First-principles data

Q: What does rev-vdW-DF2//r2SCAN+rVV10 give for GaEt3 adsorbed on dried amorphous SiO2, with strained, exposed Si and 1.4 free OH per nm² (coverage 0.69 per nm², intact) (remark: the same calculation in r2SCAN+rVV10 missed its lab check; one small patch, and a learned potential made the glass; the surface is metastable, as it has a lower form; at best metastable, as a reacted form is lower in r2SCAN+rVV10)?
A: The binding energy to the surface (negative if bound) is -0.78 eV.

Task: estimate the r2SCAN+rVV10 result for BuPO3H2 adsorbed on Ru(0001), with a quarter layer of O in hcp hollows (2×2) (coverage 0.57 per nm², intact).
Answer: length of the shortest adsorbate-to-surface O-Ru bond 2.08 Å, H-bond distance (shortest), adsorbate O-H donor, H···O acceptor 1.66 Å, largest change in d(P–O) from the free to the adsorbed molecule -0.043 Å and largest change in d(O–H) from the free to the adsorbed molecule 0.032 Å

Q: What does LC-ωPBE-D3(BJ)/SMD//B3LYP-D4 give for the oxidative attack of HO2⁻ on the Si–Si bond of the SiH2(OH)–SiF3 cluster model of Si in water (3 further explicit waters, etchant at 1 mol/L, multistep oxidation) (remark: this method missed its lab check; the change with temperature is unreliable)?
A: The log₁₀(k_TST/s⁻¹) per bond (80 °C, [etchant] = 1 M) is 4.6.

Task: estimate the harmonic transition-state theory on optB88-vdW//rev-vdW-DF2 result for the elementary step C2H6* → 2CH3* on Ti5Si3(0001) (Si/Ti-terminated) (remark: the same calculation in rev-vdW-DF2 missed its lab check on barriers; the program warned about an electronic state).
Answer: log10 of the forward rate constant in s⁻¹ at 200 °C -4.1, log10 of the forward rate constant in s⁻¹ at 300 °C -1.2, log10 of the forward rate constant in s⁻¹ at 400 °C 0.9, log10 of the reverse rate constant in s⁻¹ at 300 °C, per site at unit coverages -15.8 and log10 of the reactive sticking probability at 300 °C -13.0